Computed values

Task: estimate the r2SCAN+rVV10 result for cubic BaS(100) with a fcc Al(100) overlayer.
Answer: shortest distance across 2.46 Å and interface dipole 1.97 eV

Q: What does r2SCAN+rVV10 give for Fm-3m Co(111) on R-3c InF3(0001)?
A: The shortest distance across is 2.01 Å and the interface dipole is -0.622 eV.

Q: What does r2SCAN+rVV10 give for Fm-3m Au(111) on Fm-3m BaTe(100)?
A: The shortest distance across is 2.83 Å and the interface dipole is 1.93 eV.

Task: estimate the r2SCAN+rVV10 result for Cmcm ZrGe2(021) on P-3m1 Ag2BaS2(0001).
Answer: shortest distance across 2.50 Å and interface dipole 0.221 eV

Q: What does r2SCAN+rVV10 give for cubic CaO(100) with a hexagonal NbN(10-12) overlayer?
A: The shortest distance across is 1.96 Å and the interface dipole is 2.03 eV.

Task: estimate the r2SCAN+rVV10 result for cubic SrO(100) with a cubic TaC(100) overlayer.
Answer: shortest distance across 1.99 Å and interface dipole 2.18 eV

Q: What does r2SCAN+rVV10 give for cubic Si(110) with an orthorhombic Ir<sub>2</sub>Si(010) overlayer?
A: The shortest distance across is 2.32 Å and the interface dipole is 0.444 eV.

Task: estimate the r2SCAN+rVV10 result for trigonal SiO<sub>2</sub>(10-10) with a rhombohedral NdAlO<sub>3</sub>(10-14) overlayer.
Answer: shortest distance across 1.59 Å

Q: What does r2SCAN+rVV10 give for rhombohedral InF<sub>3</sub>(0001) with a CsCl-type NdZn(111) overlayer?
A: The shortest distance across is 2.25 Å and the interface dipole is -2.36 eV.

Task: estimate the r2SCAN+rVV10 result for orthorhombic Ba<sub>2</sub>PdF<sub>6</sub>(100) with a bcc Mo(100) overlayer.
Answer: shortest distance across 2.05 Å and interface dipole -0.839 eV

Task: estimate the r2SCAN+rVV10 result for trigonal GeO<sub>2</sub>(10-10) with a hexagonal Al<sub>5</sub>C<sub>3</sub>N(0001) overlayer.
Answer: shortest distance across 1.76 Å

Task: estimate the r2SCAN+rVV10 result for Pm-3m ScPt3(100) on F-43m ZnTe(100).
Answer: shortest distance across 2.49 Å and interface dipole -0.625 eV